Within PBEsol, Ag$_{2}$SiS$_{2}$Te in Imm2 is found to have a lowest zone-center optical phonon frequency (negative if imaginary) of 35.61 cm^-1, a κ$_{l}$,avg (300 K) of 0.978 W m-1 K-1 and a lattice thermal conductivity (κ$_{xx}$ + κ$_{yy}$ + κ$_{zz}$)/3 at room temperature with one isotope per element of 0.986 W m-1 K-1.
Within revTPSS, TaFeNiAl in F-43m is found to have a calculated VBM–CBM gap of 0.0 eV.
Within r2SCAN, WRuIr$_{2}$ in P4/mmm is found to have a ρ$_{calc}$ of 19.40 g/cc, a mean NN distance of 2.715 Å, a unit cell dimension a of 3.840 Å, a unit-cell parameter c of 3.886 Å and an average distance from the Ir site to its 12 nearest neighbors of 2.726 Å.
Within rVV10, InSbTe$_{3}$ in Cm is found to have an average DOS within approximately ±0.4 eV of the Fermi level of 0.291 states/eV per atom.
Within r2SCAN+D4, LuSeH in P$\bar{6}$m2 is found to have a calculated VBM–CBM gap of 1.9 eV.
SrAl$_{2}$Te$_{4}$ in I422 (-0.75% biaxial strain in the (001) plane) was studied in WC, where its strain energy per atom equals 0.679 meV per atom and its average in-plane stress (tensile positive) equals -0.447 GPa.
InGa5As6 in P31m was studied in GFN1-xTB (tight binding), where its bulk modulus B$_{0}$ equals 59 GPa.
NiSi2 in Fm-3m (-2.25% biaxial strain in the (110) plane, other dimensions held) was studied in HISS, where its calculated VBM–CBM gap equals 0.0 eV.
Mg$_{2}$ScPd$_{3}$ in P4/mmm (-1.5% uniaxial strain along [110]) was studied in r2SCAN, where its volume equals 16 Å^3/atom.
GeSnS2 in Amm2 was studied in rVV10, where its hole effective mass (harmonic mean over directions) equals 0.187 m_0.
Within PET-MAD-S 1.6 (machine-learned potential), CaHe2ZrF6 in Fm-3m is found to have an E$_{form}$ of -3.2 eV per atom.
RuCoPbO$_{6}$ in P312 (at 6 GPa) was studied in r2SCAN, where its volume equals 11 Å^3/atom.